MoNi9Al2 [#123] by r²SCAN (remark: doubtful: the average over energy may be far from the value at the Fermi level itself, and can even change the other way) → density of states N(E) averaged over approximately E_F ± 0.4 eV 0.649 states/eV per atom
Ti3IrO [#63] by GGA-PBEsol → V/N 13.1 A^3/atom
SrPtGa6 [#123] by r²SCAN → density of states N(E) averaged over approximately E_F ± 0.4 eV 0.271 states/eV per atom
Cd2HgSeTe2 [C2], neutral Hg-on-Te antisite, 24-atom cell by TM → calculated energy of the lowest unoccupied state relative to the highest occupied state 0.000 eV